{"compound": "FeInBr6", "space_group": "P-1, no. 2", "method": "r2SCANh", "largest local spin magnetic moment μ_spin [μB]": 3.966}
{"compound": "NbInSn", "space_group": "Cmcm", "method": "PBEsol", "calculated bandgap [eV]": 0.00}